Crystal & Space group & System & Theory & Remark & Computed VBM–CBM gap [eV] & lab value \\
\hline
Ga3NP2 & Imm2 & - & evGW0@r2SCAN & - & 1.39 & - \\
tetragonal InAlCuAgTe4 & I-4 & - & WC & doubtful: the gap is so narrow that the bands may be crossed or inverted & 0.09 & - \\
trigonal Mo4W3Nb2 & P-3m1 & (11-20) slab, 6.7 Å slab & r2SCAN+SOC & - & 0.00 & - \\
rhombohedral HfSeH2 & R3m & - & TASK & - & 1.16 & - \\
tetragonal Co8Fe & I4/mmm & (100) slab, 3.7 Å slab & PBEsol+DMFT & - & 0.00 & - \\
tetragonal AgLiSrO2 & P-4m2 & - & vdW-DF3-opt1 & - & 1.78 & - \\
monoclinic HfTl2Se3 & P2_1/m & (010) slab, 7.9 Å slab & HISS & - & 2.85 & - \\
AgCa2 & - & (10-10) thin film, ≈7-Å-thick layer & r2SCAN & - & 0.00 & - \\
trigonal Au6GeBi2 & P-3m1 & (0001) slab, 12.3 Å slab & HSE06 & - & 0.00 & - \\
monoclinic MgBrAt & C2/m & - & HSE06+D3 & - & 3.53 & - \\
hexagonal Al3PdZr2 & P6_3/mmc & (10-10) slab, 9.2 Å slab & HSE06 & - & 0.00 & - \\
triclinic Ni2Pd13 & P-1 & (010) slab, 12.6 Å slab & HSE06 & - & 0.00 & - \\
hexagonal Sn2Ga3RhY3 & P-62m & (10-10) slab, 18.6 Å slab & r2SCAN+SOC & - & 0.00 & - \\
SiSn & I213 & (001) surface, 7.1 Å film, hydrogen-capped & r2SCAN & - & 0.37 & - \\
rhombohedral Sc3ZnMg5As6 & R3 & - & r2SCAN & - & 0.00 & - \\
alpha-silver metavanadate & - & (001) slab, 10.6 Å slab & PBEsol & - & 1.80 & - \\
trigonal CdCa2I6 & P-31m & ultrathin sheet, 1L & r2SCAN+rVV10 & - & 3.40 & - \\
monoclinic ordered Ta0.25Nb0.75NO & Cm & - & WC & - & 1.74 & - \\
tetragonal ZnPt7Si2 & I4/mmm & (100) slab, 5.9 Å slab & r2SCAN & - & 0.00 & - \\
tetragonal Bi2Mg2Ba & I4/mmm & (101) slab, 17.6 Å slab & revTPSS & - & 0.46 & - \\
Y2MnGa3 & P63/mmc & (10-10) surface, 4.8 Å film & r2SCAN & - & 0.00 & - \\
rhombohedral CoFe6 & R-3 & (11-20) slab, 10.5 Å slab & r2SCAN & - & 0.00 & - \\
InSe & P-1 & - & HSE06+D3 & doubtful: it relaxed to a cell whose proportions differ from the given one's by over 8% & 1.89 & InSe (hexagonal): band gap 1.32 eV (30 K) \\
trigonal AgYS2 & P3m1 & (11-20) slab, 6.0 Å slab & HSE06 & - & 3.08 & - \\
La3RuIn & P63/mmc & (10-10) surface, 19.5 Å film & BLYP & - & 0.00 & - \\
tetragonal Pt2La2Ca & P4/mbm & (100) slab, 4.0 Å slab & r2SCAN & - & 0.00 & - \\
ZrSc2Ir6Co3 & C2/m & - & r2SCAN & - & 0.00 & - \\
cubic Hf3Si & Pm-3m & (111) slab, 7.3 Å slab & r2SCAN+SOC & - & 0.00 & - \\
La6AgGa & I4/mmm & (100) surface, 10.6 Å film & HSEsol & - & 0.00 & - \\
monoclinic GaPt3Fe & C2/c & (001) slab, 8.7 Å slab & HISS & - & 0.00 & - \\
VSn2 & P6422 & (0001) surface, 12.1 Å film & r2SCAN & doubtful & 0.00 & - \\
monoclinic Al8AgCuIr2Sc4 & Cm & - & LDA & - & 0.00 & - \\